formula	symmetry	theory	remark	formation energy [eV atom⁻¹]
Al2 Ga1 N2 Sb1	P3m1, no. 156	PET-OMat-S (machine-learned potential)	-	-0.44
NbWS4	P-3m1	DFT (LDA)	-	-1.13
Mg6ZnO7 (magnesium zinc oxide)	R-3m, no. 166	DFT (PBE)	-	-2.48
S1 Se1 Zr1	C2/m, no. 12	PBE+D3(BJ)	-	-1.51
Ga3Ge2	P4/mbm	DFT (PBE)	-	0.15
Ru-Cu compound Ru3Cu	P-6m2, no. 187	PET-OMat-S (machine-learned potential)	-	0.12
PtPdSnSi (platinum palladium tin silicide)	Pmc2_1, no. 26	RPBE	-	-0.43
W-Mn-Al compound WMn2Al	Fm-3m, no. 225	DFT (PBE)	-	-0.22
TaMoN2 (tantalum molybdenum nitride)	P-3m1, no. 164	DFT (PBEsol)	-	-0.89
MgMn3F8 (magnesium manganese fluoride)	Immm, no. 71	DFT (PBE)	-	-2.66
ScAlN2 (scandium aluminum nitride)	P3m1, no. 156	PW91	doubtful: it includes the strain energy of another functional's geometry	-1.52
Sc-V-Pt-Cu compound Sc2V2PtCu	P4/mmm, no. 123	vdW-DF-cx	doubtful: it includes the strain energy of another functional's geometry	-0.13